{"compound": "2L-NbIrTe4", "method": "r2SCAN+rVV10", "remark": "this method failed a lab check: work of separation", "work of separation W_sep [J/m2]": 0.363}
{"compound": "film of Al3Cd on a-HfO2", "method": "r2SCAN with HSE06 band edges", "remark": "a learned potential made the glass; doubtful", "p-type SBH [eV]": 4.41}
{"compound": "film of La4O4Se3 (100) on LiI (100)", "method": "r2SCAN+rVV10", "W_sep [J/m2]": 0.558, "shortest film–substrate distance [angstrom]": 1.86, "interface dipole potential [eV]": -0.317}
{"compound": "film of NiB (110) on AlInN2 (100) [wurtzite (11-20)], lattice match 2", "method": "r2SCAN+rVV10", "shortest film–substrate distance [angstrom]": 1.96, "interface dipole potential [eV]": 0.792}
{"compound": "La3TaO7 (001) covered by Co2MnSi (110)", "method": "r2SCAN+rVV10 with HSE06 band edges", "remark": "this method failed a lab check: a barrier's change between two metals on one substrate", "n-type SBH [eV]": 1.74, "p-type SBH [eV]": 3.19}
{"compound": "HgCdO2 (11-1) covered by NbIr (101)", "method": "r2SCAN+rVV10 with HSE06 band edges", "remark": "this method failed a lab check: a barrier's change between two metals on one substrate", "n-type SBH [eV]": 0.0357, "p-type SBH [eV]": 1.81}
{"compound": "film of Ag2SeO4 (011) on AgInSe2 (110)", "method": "r2SCAN+rVV10", "W_sep [J/m2]": 0.731, "shortest film–substrate distance [angstrom]": 2.13, "interface dipole potential [eV]": 0.372}
{"compound": "Si2N2O (100) on top of KInTe2 (211)", "method": "r2SCAN+rVV10 with HSE06 band edges", "barrier height for holes going from Si2N2O to KInTe2 [eV]": -2.51, "barrier height for electrons going from KInTe2 to Si2N2O [eV]": 2.53}
{"compound": "film of Au (100) on AgInO2 (01-12)", "method": "r2SCAN+rVV10", "remark": "this method failed a lab check: work of separation", "W_sep [J/m2]": 1.24}
{"compound": "film of CuAlSe2 (110) on RbLuSe2 (10-11)", "method": "r2SCAN+rVV10", "W_sep [J/m2]": 0.291, "shortest film–substrate distance [angstrom]": 2.43, "interface dipole potential [eV]": 1.50}
{"compound": "film of CoSi2 (110) on RuTe2 (110)", "method": "r2SCAN+rVV10", "shortest film–substrate distance [angstrom]": 2.38, "interface dipole potential [eV]": 0.547}
{"compound": "film of Al (100) on LaCuO2 (01-12), lattice match 2", "method": "r2SCAN+rVV10", "remark": "this method failed a lab check: work of separation", "W_sep [J/m2]": 1.17}
{"compound": "PtTl2", "space_group": "I4/mcm", "method": "r2SCAN", "relative mass increase Δm/m0 for the first Al uptake step [%]": 0.7}
{"compound": "film of TaP (103) on Bi2Te3 (0001)", "method": "r2SCAN+rVV10", "shortest film–substrate distance [angstrom]": 2.98, "interface dipole potential [eV]": 0.498}
{"compound": "film of IrO2 (100) on cubic CdSe (110)", "method": "r2SCAN+rVV10", "shortest film–substrate distance [angstrom]": 2.18, "interface dipole potential [eV]": 1.08}
{"compound": "YMgIn2", "space_group": "I-42m", "method": "r2SCAN", "G [GPa]": 12, "E [GPa]": 33}
{"compound": "film of FePt (100) on GaP (110)", "method": "r2SCAN+rVV10", "remark": "this method failed a lab check: work of separation", "W_sep [J/m2]": 2.66}
{"compound": "Nb3W on amorphous ZrO2", "method": "r2SCAN with HSE06 band edges", "remark": "a learned potential made the glass; doubtful", "p-type SBH [eV]": 3.97}
{"compound": "P42/mnm TiO2(100) on Cmce FeSi2(201)", "method": "r2SCAN+rVV10 with HSE06 band edges", "barrier height for holes going from TiO2 to FeSi2 [eV]": -2.65, "barrier height for electrons going from FeSi2 to TiO2 [eV]": -0.900}
{"compound": "film of InPS4 (100) on Sr3Sn2O7 (100)", "method": "r2SCAN+rVV10", "W_sep [J/m2]": 0.279, "shortest film–substrate distance [angstrom]": 2.63, "interface dipole potential [eV]": 0.856}
{"compound": "Mg3Ga2Se6", "space_group": "C2", "method": "r2SCAN", "incompressibility [GPa]": 41}
{"compound": "I-42m Zr3GeO8(001) on F-43m BAs(110)", "method": "r2SCAN+rVV10", "W_sep [J/m2]": 0.858, "shortest film–substrate distance [angstrom]": 1.45, "interface dipole potential [eV]": -0.654}
{"compound": "P63/mmc La(0001) on I-42d AgInTe2(001)", "method": "r2SCAN+rVV10", "shortest film–substrate distance [angstrom]": 3.04, "interface dipole potential [eV]": -1.70}
{"compound": "interface between Mo (110) and Ca-terminated CaTiO3 (010)", "method": "r2SCAN+rVV10", "remark": "this method failed a lab check: a work of adhesion's change between two substrates", "W_sep [J/m2]": 1.38, "work of adhesion (limited to the metal's work of cohesion) [J/m2]": 1.38, "equilibrium wetting angle θeq [deg]": 126}